Calculated properties

| Formula | Symmetry | Theory | Magnetization M [μ_B/atom] |
|---|---|---|---|
| Sc2Ni9Sn | P4/mmm | r2SCAN | 0.11 |
| monoclinic Na2ClF6 | #14 | r2SCAN | 0.00 |
| orthorhombic EuPdIn4 | #63 | r2SCAN | 0.00 |
| SrCu3Hf4O12 | Im-3 | r2SCAN | 0.00 |
| NiAuF | Pmn21 | r2SCAN | 0.00 |
| monoclinic K2CuPt2O6 | #12 | r2SCAN | 0.00 |
| monoclinic Sr3LaCo4O12 | #6 | r2SCAN+U | 0.00 |
| monoclinic Sr2InN | #11 | r2SCAN+rVV10 | 0.00 |
| Fe4ZnC | C2/c | r2SCAN | 1.57 |
| cubic ScFe3C | #221 | r2SCAN | 0.00 |
| monoclinic Cs2Ag3CeF12 | #5 | r2SCAN | 0.00 |
| monoclinic NaCu2F8 | #12 | r2SCAN | 0.09 |
| tetragonal TiVMnFe | #99 | r2SCAN | 0.27 |
| KHgBe2F8 | C2/m | r2SCAN | 0.00 |
| triclinic RbCeSn2Br8 | #2 | r2SCAN+U | 0.08 |
| Cs2PaUO6 | Fm-3m | r2SCAN | 0.10 |
| monoclinic Cs5AmO6 | #12 | r2SCAN | 0.17 |
| rhombohedral W2Mn3Si | #166 | r2SCAN | 0.00 |
| triclinic AcMn2SnO6 | #1 | r2SCAN+U | 0.00 |
| tetragonal MnZn2Ga | #123 | r2SCAN | 0.78 |
| orthorhombic CaLa2Mg2 | #63 | r2SCAN | 0.17 |
| monoclinic Na2CuPdBr6 | #14 | r2SCAN+U+rVV10 | 0.00 |
| tetragonal HgFeNpO6 | #102 | r2SCAN+U | 0.00 |
| hexagonal Ti10Ge3Sb3 | #189 | r2SCAN | 0.11 |
| NaMgTiCl6 | C2/c | r2SCAN+U | 0.11 |
| tetragonal EuRhIrSi2 | #119 | r2SCAN | 0.00 |
| GdSnO | P4/nmm | r2SCAN | 0.00 |
| monoclinic Mn3Ga2O8 | #12 | r2SCAN+U | 0.00 |
| triclinic Nb2Br8Cl | #2 | r2SCAN+rVV10 | 0.00 |
| tetragonal YCo2As2 | #139 | r2SCAN | 0.34 |
| orthorhombic ZrFe5P3 | #62 | r2SCAN | 0.00 |
| trigonal KMnNpCl6 | #163 | r2SCAN+U | 0.00 |